{"compound": "Sn2HgCdSe2", "space_group": "Pmma", "system": "2/2 superlattice", "method": "r2SCAN", "mean separation ⟨d⟩ between cadmium and its 8 closest neighbors [angstrom]": 3.223}